Simulation summary

With PBEsol+SOC, we obtain for Bi2VAlO6 in P4/mmm a density of states within about 0.2 eV of the Fermi energy of 0.385 states/eV per atom, a maximum local spin moment of 1.331 μ_B and a largest orbital moment magnitude on any atom of 0.032 μ_B. Calculations on Cr1 Hf1 N6 Zr4 in C2/m with PET-OMat-S (machine-learned potential) yield an isotropic shear modulus μ (Hill approximation) of 88.86 GPa, an E_VRH of 224.3 GPa, a VRH Poisson's ratio of 0.262, a longitudinal sound velocity v_l (polycrystalline) of 6.163 km/s, a transverse sound velocity v_t of the polycrystalline aggregate of 3.499 km/s and a Debye temperature Θ_D from the average sound velocity of 493.1 K. With PET-OMat-S (machine-learned potential), we obtain for N3 Ti2 W2 in I4/mmm a heat of formation of -1.0 eV atom⁻¹. With r²SCAN+rVV10, we obtain for SrTi2HfO6 in P4/mmm (at 4 GPa) a density of states within about 0.2 eV of the Fermi energy of 0.455 states/eV per atom. Calculations on Co3 Hf2 Mn1 in R3̄m (-1.5% biaxial strain in the (0001) plane) with PBEsol+SOC yield a density of states within about 0.2 eV of the Fermi energy of 1.157 states/eV per atom, a maximum local spin moment of 1.701 μ_B and a largest orbital moment magnitude on any atom of 0.015 μ_B. Calculations on Ga2Al2B3P7 in R3m with DFT (r2SCAN) yield a hole effective mass (harmonic mean over directions) of 0.343 m0. Calculations on ScGe3O6H3 in R3m with DFT (PBEsol) yield a hole effective mass (harmonic mean over directions) of 3.561 m0. Calculations on Sr2CdPd4Sb3 in P-4m2 with AM05 (remark: doubtful: it includes the strain energy of another functional's geometry) yield a heat of formation of -0.8 eV atom⁻¹. With DFT (r2SCAN), we obtain for Sr2SnH8 in C2/m a heat of formation of -0.2 eV atom⁻¹. Calculations on CdV₂O₆ (cadmium metavanadate) in P3̄1m with DFT (r2SCAN) yield a hole effective mass (harmonic mean over directions) of 0.910 m0. Calculations on Ta4 Ti5 in I4/mmm with DFT (PBEsol) yield a heat of formation of 0.1 eV atom⁻¹. Calculations on SnWO5 in C2 with DFT (r2SCAN) yield an effective mass of electrons of 1.30 m0. With WC, we obtain for Co1 Mo1 O6 Y2 in R3̄ (remark: not the ground state; doubtful: it includes the strain energy of another functional's geometry) a heat of formation of -2.5 eV atom⁻¹. With r²SCAN+SOC, we obtain for F6 Fe1 K1 in R3̄ a magnetization M of 0.4 μ_B/atom. Calculations on CO2-III in Cmce with rVV10 yield a theoretical smallest direct gap of 6.768 eV. With SevenNet-0 (machine-learned potential), we obtain for ordered Pt₅Se₀.₅S₃.₅ in P1 a volume per atom of 17 Å^3/atom. With HSE12, we obtain for ZrSn2PtSe8 in P2/m (at 3 GPa) a theoretical smallest direct gap of 1.113 eV. Calculations on Mn1 Se4 Ta2 in C2/m with DFT (PBEsol) yield a theoretical VBM–CBM gap of 0.0 eV. Calculations on ordered Rb₀.₅K₀.₅AgCl₃ in P1̄ (at 8 GPa) with DFT (PBEsol) yield a refractive index n (λ = 589 nm) of 1.004, an extinction coefficient k at 589 nm of 0.739, a refractive index n (λ = 193 nm) of 2.194 and an extinction coefficient k at 193 nm of 0.614. With DFT (r2SCAN), we obtain for Cd2 Ge3 O8 in C2/m (-1.2% uniaxial strain along [100]) a length of lattice vector a of 10.77 Å, a lattice parameter b of 5.859 Å, a c-axis length of 4.960 Å, a calculated density of 6.399 g/cm^3, a mean nearest-neighbour distance of 1.933 Å and a minimum first-shell distance around O of 1.862 Å. With DFT (PBEsol), we obtain for In1 S2 Sc1 in R3̄m an isotropic shear modulus μ (Hill approximation) of 31.44 GPa, an E_VRH of 79.10 GPa, a second-order elastic constant C11 of 99.70 GPa, a second-order elastic constant C12 of 26.48 GPa and a second-order elastic constant C13 of 31.98 GPa. With DFT (PBEsol), we obtain for ScO₂ (scandium dioxide) in Fm3̄m a heat of formation of -2.6 eV atom⁻¹. With rev-vdW-DF2, we obtain for Hf1 Ir8 Mg3 in P3m1 (remark: doubtful: it includes the strain energy of another functional's geometry) a heat of formation of -0.4 eV atom⁻¹. Calculations on Ag3 Au3 Sn2 in R3m with PET-MAD-S 1.6 (machine-learned potential) yield a heat of formation of 0.0 eV atom⁻¹.